Simulation summary

| formula | symmetry | functional | wavenumber of the lowest-lying optical phonon at the Brillouin zone centre (negative if imaginary) [cm⁻¹] | κ_l,avg (300 K) [W/(m K)] | mean κ_lat of the monoisotopic crystal at room temperature [W/(m K)] |
|---|---|---|---|---|---|
| CdSbP | #5 | PET-MAD-S 1.6 (machine-learned potential) | 47.83 | 2.675 | 2.696 |